(100) AuCaGaIn surface (C2/m), 15.6 Å thick / PET-OMat-S (machine-learned potential) / surface energy per unit area: 0.6 J m⁻²